First-principles data

## (Sc, V)-codoped t-HfO2 (P42/nmc) with dopants on 6.25% and 6.25% of cation sites, respectively, stress-free, one quasi-random Hf28Sc2V2O64 cell
r²SCAN+rVV10 results
remark: the tetragonal cell is distorted, and is tetragonal only on average
mean Sc charge state from Bader partitioning, positive for electron loss: 2.14 e
mean Hf charge state from Bader partitioning, positive for electron loss: 2.74 e
mean V charge state from Bader partitioning, positive for electron loss: 2.33 e
mean O charge state from Bader partitioning, positive for electron loss: -1.34 e